{"compound": "LaRu2In2B (lanthanum ruthenium indium boride)", "space_group": "P4/mmm", "method": "BEEF-vdW", "mean atomic volume [Å³ per atom]": 19.2}
{"compound": "intermetallic Co6In5Al", "space_group": "Cmmm", "method": "r2SCAN meta-GGA", "magnetization M [μB per atom]": 0.37}
{"compound": "intermetallic ScTiRu", "space_group": "P-62m", "method": "PBEsol+DMFT", "calculated band gap [eV]": 0.00}
{"compound": "CsCl-type BaSe", "method": "WC", "CBM effective mass [m₀]": 0.29}
{"compound": "RbCd4P2As", "space_group": "R-3m", "method": "r2SCAN meta-GGA", "remark": "doubtful: the gap is so narrow that the bands may be inverted", "hole conductivity effective mass (directional harmonic mean) [m₀]": 0.083}
{"compound": "Sn4TeS7", "space_group": "P3m1", "system": "-1.5% biaxial strain in the (0001) plane", "method": "evGW0@r2SCAN", "calculated smallest direct gap [eV]": 1.714}
{"compound": "C7H3IN4", "space_group": "P21", "method": "GLLB-SC", "remark": "doubtful", "CBM effective mass [m₀]": 7.50}
{"compound": "VSi2C3", "space_group": "Cmc21", "system": "Cmc21 order with 44% unlike pairs", "method": "MN15-L", "magnetization M [μB per atom]": 0.17}
{"compound": "MnAuZn6", "space_group": "P4/mmm", "system": "spins ferromagnetic", "method": "vdW-DF-cx", "mean density of states in a window of roughly ±0.4 eV centred on E_F [states/eV per atom]": 0.353, "spin polarization P close to the Fermi level [%]": -21.40, "largest atomic spin magnetic moment [Bohr magnetons]": 2.842}
{"compound": "NaLiSc2S4", "space_group": "P3m1", "system": "-4.5% biaxial strain in the (0001) plane, other dimensions held", "method": "r2SCAN meta-GGA", "hole conductivity effective mass (directional harmonic mean) [m₀]": 0.491, "strain energy per atom [meV atom⁻¹]": 44.31, "direction-averaged in-plane stress σ_ip (positive for tension) [GPa]": -8.910}
{"compound": "intermetallic Rh5Ni", "space_group": "P4/mmm", "method": "r2SCAN-L", "mean density of states in a window of roughly ±0.2 eV centred on E_F [states/eV per atom]": 1.449}
{"compound": "intermetallic Au2Ag2Ga", "space_group": "Cmcm", "method": "SG4", "heat of formation [eV per atom]": -0.06}